{"formula": "NiAs-type AlP", "sg": "P63/mmc", "case": "biaxially strained by -0.75% in the (11-20) plane", "xc": "MN15-L", "density of states within about 0.2 eV of the Fermi level [states/eV per atom]": 0.073}
{"formula": "monoclinic intermetallic Al3Cu2Co2", "sg": "C2/m", "xc": "PBEsol", "density of states within about 0.2 eV of the Fermi level [states/eV per atom]": 0.626}
{"formula": "tetragonal intermetallic Zr5WZn2", "sg": "I4/mmm", "xc": "PBEsol", "density of states within about 0.2 eV of the Fermi level [states/eV per atom]": 1.045, "shear modulus (Hill average) [GPa]": 34.93, "Young's modulus (Hill average) [GPa]": 95.33, "elastic constant C11 [GPa]": 194.1, "elastic constant C12 [GPa]": 79.69, "elastic constant C13 [GPa]": 96.59}
{"formula": "orthorhombic PtCoGeSi", "sg": "Pmc21", "xc": "PBEsol", "density of states within about 0.2 eV of the Fermi level [states/eV per atom]": 0.244}
{"formula": "tetragonal intermetallic TaPd", "sg": "P4/nmm", "case": "uniaxial strain ∥ [100]: -2%", "xc": "LAK", "density of states within about 0.2 eV of the Fermi level [states/eV per atom]": 0.480, "mean Fermi velocity [10⁵ m/s]": 4.875}
{"formula": "tetragonal intermetallic CrPt6Pb", "sg": "P4/mmm", "xc": "PBEsol", "density of states within about 0.2 eV of the Fermi level [states/eV per atom]": 1.101, "spin polarisation near the Fermi level [%]": 55.88, "largest spin moment on one atom [μB]": 2.653, "orbital moment of the most magnetic element [μB]": 0.202}
{"formula": "rhombohedral LaRu2FeO6 (lanthanum ruthenium iron oxide)", "sg": "R3", "xc": "rSCAN", "density of states within about 0.2 eV of the Fermi level [states/eV per atom]": 0.991, "spin polarisation near the Fermi level [%]": 3.67, "largest spin moment on one atom [μB]": 3.890}
{"formula": "tetragonal intermetallic CuFeBi", "sg": "P4/nmm", "xc": "LDA", "density of states within about 0.2 eV of the Fermi level [states/eV per atom]": 0.517, "spin polarisation near the Fermi level [%]": -18.15, "largest spin moment on one atom [μB]": 2.311, "orbital moment of the most magnetic element [μB]": 0.120}
{"formula": "rhombohedral intermetallic Y4Zn3Ga", "sg": "R-3m", "xc": "LDA", "density of states within about 0.2 eV of the Fermi level [states/eV per atom]": 0.968}
{"formula": "orthorhombic Ti3SiB", "sg": "Cmcm", "case": "at 2 GPa", "xc": "LDA", "density of states within about 0.2 eV of the Fermi level [states/eV per atom]": 0.735}
{"formula": "tetragonal CdAgSeF", "sg": "P4/nmm", "xc": "optB88-vdW", "density of states within about 0.2 eV of the Fermi level [states/eV per atom]": 0.139}
{"formula": "tetragonal Ti2InGe (titanium indium germanide)", "sg": "P4/mmm", "xc": "AM05", "density of states within about 0.2 eV of the Fermi level [states/eV per atom]": 0.538, "mean Fermi velocity [10⁵ m/s]": 3.769}
{"formula": "trigonal Mo3MnAl2C2 (molybdenum manganese aluminum carbide)", "sg": "P3m1", "xc": "PBEsol", "density of states within about 0.2 eV of the Fermi level [states/eV per atom]": 0.467, "spin polarisation near the Fermi level [%]": -26.39, "largest spin moment on one atom [μB]": 1.701}
{"formula": "2H-NbSe2", "case": "uniaxial strain ∥ [11-20]: +2%", "xc": "vdW-DF3-opt1", "density of states within about 0.2 eV of the Fermi level [states/eV per atom]": 0.970, "energy relative to the unstrained cell [meV/atom]": 3.062, "uniaxial stress, positive in tension [GPa]": 2.298}
{"formula": "orthorhombic intermetallic TaNbFe", "sg": "Fmmm", "xc": "PBEsol", "density of states within about 0.2 eV of the Fermi level [states/eV per atom]": 1.086, "shear modulus (Hill average) [GPa]": 59.25, "Young's modulus (Hill average) [GPa]": 163.4, "Poisson's ratio (Hill average)": 0.379, "longitudinal speed of sound in a polycrystal [km/s]": 5.029, "transverse speed of sound in a polycrystal [km/s]": 2.222}
{"formula": "tetragonal intermetallic Nb2TaAu2", "sg": "I4/mmm", "case": "constrained to the Nb2VAu2 lattice", "xc": "HSE06", "density of states within about 0.2 eV of the Fermi level [states/eV per atom]": 0.505, "shear modulus (Hill average) [GPa]": 80.71, "Young's modulus (Hill average) [GPa]": 218.4, "elastic constant C11 [GPa]": 330.3, "elastic constant C12 [GPa]": 239.2, "elastic constant C13 [GPa]": 195.3}